DFT results

Ge4Se3S (P-1), Mo on Ge's site, an ordered alloy, on the 2i site with 1 S + 2 Se neighbours at a mean 2.53 Å by hybrid DFT (HSE06) => nearest-neighbor Mo-Ge distance (charge state -2) 2.47 Å, off-center distance of the Mo dopant, charge state -2 0.86 Å